Computed values

With r²SCAN+rVV10, we obtain for CH6Cl6N3Sb [P21/c] a number of electrons in occupied 5s states per Sb atom of 1.3, an occupied Sb 5s band centre relative to the VBM of -10.35 eV, a number of electrons in occupied 5p states per Sb atom of 1.4, an occupied Sb 5p band centre relative to the VBM of -4.16 eV, a number of electrons in occupied 2p states per C atom of 1.8 and an occupied C 2p band centre relative to the VBM of -5.90 eV.